{"formula": "elementary step Rh(1,3-cyclohexadiene)* + O* → Rh(cyclo[CH2CHCHCHCHCH])* + OH* over Rh(100)", "case": "chd: 1,3-cyclohexadiene", "xc": "rev-vdW-DF2", "remark": "this method puts whole depositions too far uphill; a bond is so stretched that an adsorbate may be little more than its pieces", "ΔE_r (each adsorbed species calculated separately) [eV]": -0.60}
{"formula": "β-Si3N4(0001) functionalized with NH2 at 6.0/nm² and NH at 6.0/nm²", "case": "band of the Si-N stretch of NH2 bonded to Si (mixed with the motion of the slab's own bonds; one mode per cell) at the reacting site before the step N-H* + SiCl4 → N-SiCl3* + HCl, supercell cross-section 1.5 nm²", "xc": "PBEsol", "remark": "not checked against measurements; rough, from few k-points", "IR intensity per cell summed over both in-plane directions [km/mol]": 160}
{"formula": "HfZrO4", "sg": "Pc", "case": "Si on Hf's site next to Ta on Hf's site, polar orthorhombic phase, Hf and Zr in alternate (001) planes, charge 0, spin 1/2, about C1 symmetry, nucleus: O with 1 Ta at 1.95 Å and 2 Zr at 2.03 to 2.11 Å, 1.95 Å from the atom with the most spin", "xc": "r2SCAN on HSE06 geometries", "remark": "this charge is never the stable one; in a test radical the isotropic part was over 25% off the all-electron value", "¹⁷O hyperfine coupling (A_xx + A_yy + A_zz)/3 [MHz]": 1.41, "¹⁷O dipolar hyperfine coupling T (A∥ = a_iso + 2T) [MHz]": -1.79}
{"formula": "the aqueous oxidation of the In-As bond of In(OH)2(H2O)-AsH2 (a cluster model of InAs) by H2O2", "case": "3 further explicit waters, etchant at 1 mol/L, multistep oxidation", "xc": "LC-ωPBE-D3(BJ)/SMD//B3LYP-D4", "remark": "this method missed its lab check; the metal has fewer neighbors than in many solids, so may react far more easily than its film; the metal may hold too few waters; ωB97M-V's barriers on metals are below measured ones", "lg(k/s⁻¹) per bond from Eyring theory at 25 °C and c(etchant) = 1 mol/L": -11.0}
{"formula": "low-cristobalite SiO2(101) (single-silanol coverage: 4.9 nm⁻²)", "case": "band of the C-C stretch of CH3 bonded to C (mixed with the rock of CH3 bonded to C; one mode per cell) at the reacting site before the step O-Ru(EtCp)* + N2H4 → O-Ru(NHNH2)* + EtCpH (earlier: Ru(EtCp)(dmpd) binds at O-H and loses dmpd as Hdmpd; dmpd = 2,4-dimethylpentadienyl), supercell cross-section 1.6 nm²", "xc": "PBEsol", "remark": "another conformer than in r2SCAN+rVV10", "⟨d⟩ of the stretching bonds [Å]": 1.521}
{"formula": "thermal ALD of Co on Co(0001) from CoCp2, then HCOOH", "case": "doses: 10 Pa for 2 s then 100 Pa for 10 s, with 5 s purges", "xc": "a mean-field microkinetic model on optB88-vdW//rev-vdW-DF2 (worse than guessing on published processes)", "remark": "this model missed its lab check; the model has no sink for the precursor's carbon, so any that stays limits growth; saturation is unsure, as dense layers rebuild the surface; near this end, the cycles swing, perhaps falsely, and their mean is taken", "T_min of the ALD window (scan range 50–400 °C) [°C]": 350}
{"formula": "amorphous Al2O3 with a surface F coverage of 7.2 nm⁻²", "case": "etch step *AlF2 + HF(g) → *AlF2-F + H (on 1 O) (HF splitting its H-F bond), Al site, starting bond distances to F/F/O/O = 1.65/1.72/1.79/1.82 Å, 1.11 nm² cell", "xc": "HSE06-D3(BJ)//r2SCAN+rVV10", "remark": "not checked against measurements; one patch of a glass that a learned potential made; one site of one small amorphous model; other bonds change too; the surface is metastable, as it has a lower form", "energy of the same dissociation relative to the separated reactants, product in its lowest-energy structure found even if bonded otherwise than in the equation [eV]": -1.94}
{"formula": "In-Ga-O in the amorphous phase (In:Ga at. ratio 1:5)", "case": "In atom (bonded to 5 O; 3.31 Å from the defect) at an O vacancy (charge +2; the missing O was bonded to 3 Ga; nearest metals Ga at 1.6 Å, Ga at 2.4 Å, Ga at 3.1 Å, In at 3.3 Å and Ga at 3.6 Å)", "xc": "r²SCAN", "remark": "not checked against measurements; a learned potential made the glass; includes a lasting rearrangement of the glass; without the cell's charged background, about 0.2 eV higher per unit of positive charge; with the core hole its sign may differ", "initial-state In 1s core-level binding energy shift relative to the In average in the defect-free film [eV]": 0.12, "initial-state In 1s core-level binding energy shift relative to the same atom in the defect-free structure [eV]": 0.33}
{"formula": "InAl3P4", "sg": "P-43m", "case": "Sb on Al's site, an ordered alloy", "xc": "HSE06", "remark": "the host's gap may be too narrow", "E(+2/+1) - E_VBM [eV]": 1.16, "E_CBM - E(+2/+1) [eV]": 1.24, "E(+1/0) - E_VBM [eV]": 1.55, "E_CBM - E(+1/0) [eV]": 0.85}
{"formula": "wet-etch step in which HF and H3O⁺ in water jointly break the Sc-O bond of the Sc2O3 cluster model ScCl2(H2O)-OSc(OH)2(H2O)", "case": "alternative to the lowest reaction path found, bond from metal to entering group formed first, 3 extra explicit waters, c(etchant) = 1 mol/L, etchant fragments already together", "xc": "r2SCAN-D4/SMD//B3LYP-D4", "remark": "this method missed its lab check; the metal has fewer neighbors than in many solids, so may react far more easily than its film; the metal may hold too few waters; ωB97M-V's barriers on metals are below measured ones; forms with a further bridge, which can be much lower, were left out", "Gibbs free energy barrier at 25 °C (largest rise from the reactants or any preceding minimum) [kJ mol⁻¹]": 50.7}
{"formula": "Ta-doped cubic SrTiO3 (Pm-3m) with 12.5% of the Ti sites substituted (2.1×10²¹ cm⁻³)", "case": "regularly spaced neutral dopants, constrained to the pristine r2SCAN cell, no SO coupling", "xc": "HSE06 on r2SCAN geometries", "remark": "not checked against measurements; forms that distort the whole host were lower; unreliable, as the coarse k-mesh may polarize the carriers falsely", "minority-spin VBM minus majority-spin VBM [eV]": -0.009, "spin splitting at the bottom of the conduction band (E_minority − E_majority) [eV]": 0.054}
{"formula": "S adsorbed on clean Si(100)-p(2×2) with tilted dimers, 0.8 atoms/nm²", "case": "removal of one surface atom as Si(g), 1.18 nm^2 surface supercell", "xc": "r2SCAN+rVV10", "remark": "not checked against measurements; an upper bound", "ΔE_removal at the most favorable site found, with any ligands drawn from the surface [eV]": 4.86}
{"formula": "P21/c ZrO2 with 3.12% of the cations replaced by Si and 3.12% by Ce", "case": "zero stress, one Zr30SiCeO64 special quasirandom structure (SQS)", "xc": "r2SCAN+rVV10", "effective coordination number (ECN) of O": 3.2, "average bond distance of O to its bonded neighbors [Å]": 2.113}
{"formula": "amorphous In2O3", "case": "O atom (bonded to 4 In at 2.07 to 2.28 Å) (the higher in coupling of 2 such), defect-free, quenched sample 6", "xc": "LAK on r2SCAN geometries", "remark": "such values missed their lab check; a learned potential made the glass", "¹⁷O quadrupolar coupling constant C_Q [MHz]": 2.01}
{"formula": "the aqueous cleavage of the Si-O bond of Si(OSiH3)(OH)2-OSiH3 (a cluster model of SiO2) by water", "case": "4 further explicit waters, in pure water, associative path", "xc": "r2SCAN-D4/SMD//B3LYP-D4", "remark": "this method missed its lab check", "Gibbs free energy barrier at 25 °C (largest rise from the reactants or any preceding minimum) [kJ mol⁻¹]": 67.4, "log10 of the reaction rate per bond in 1/s from the Eyring equation for pure water at 25 °C": 1.0}
{"formula": "GaP (F-43m) with C on 1.56% of the P sites (3.9×10²⁰ cm⁻³)", "case": "periodic array of neutral dopants, at the undoped r2SCAN lattice, no spin-orbit coupling", "xc": "TASK on r2SCAN geometries", "remark": "the same calculation in HSE06 missed its lab check", "theoretical host band gap change from the same number of free holes alone (jellium countercharge, no dopant atoms) [eV]": 0.012, "hole optical effective mass (undoped host, same hole concentration, jellium background) [m_0]": 0.424, "unscreened plasma energy of the undoped host at the same hole concentration with a jellium background [eV]": 1.12}